{"compound": "Cd3Ga2SnO8", "space_group": "#8", "system": "+2% biaxial strain in the (100) plane, other dimensions held", "method": "DFT (PBE)", "electron effective mass [m_e]": 0.12}
{"compound": "BaPbZr2O6", "space_group": "I4mm", "system": "-1.6% biaxial strain in the (001) plane", "method": "DFT (PBEsol)", "electron effective mass [m_e]": 0.42}
{"compound": "Sn2GeSiO8", "space_group": "#10", "method": "DFT (PBE)", "electron effective mass [m_e]": 0.23}
{"compound": "Cu2InAlO4", "space_group": "C2/m", "system": "+1% biaxial strain in the (001) plane", "method": "DFT (r2SCAN)", "electron effective mass [m_e]": 0.53}
{"compound": "Pb4SSeTe2", "space_group": "#25", "method": "optB86b-vdW", "remark": "doubtful: the result may have an error that comes from the set-up or the analysis", "electron effective mass [m_e]": 0.15}
{"compound": "YSc3Al2N6", "space_group": "#8", "system": "-1% uniaxial strain along [001]", "method": "DFT (PBE)", "electron effective mass [m_e]": 0.30}
{"compound": "W3MoSe5Te3", "space_group": "#156", "method": "DFT-LDA", "remark": "doubtful", "electron effective mass [m_e]": 0.41}
{"compound": "cubic perovskite LaAlO3", "system": "+1.5% uniaxial strain along [110]", "method": "PBE+D3", "electron effective mass [m_e]": 0.55}
{"compound": "HfGeO4", "space_group": "#65", "system": "+1% biaxial strain in the (001) plane", "method": "DFT-LDA", "electron effective mass [m_e]": 0.36}
{"compound": "Rb2TaNbO6", "space_group": "#6", "method": "DFT (PBEsol)", "electron effective mass [m_e]": 0.53}
{"compound": "Li3SrAlTe4", "space_group": "P-43m", "system": "-1% biaxial strain in the (001) plane", "method": "DFT (PBE)", "electron effective mass [m_e]": 0.31}
{"compound": "SnSi3CGe3", "space_group": "#8", "system": "-2.25% biaxial strain in the (001) plane", "method": "GLLB-SC", "remark": "doubtful", "electron effective mass [m_e]": 0.33}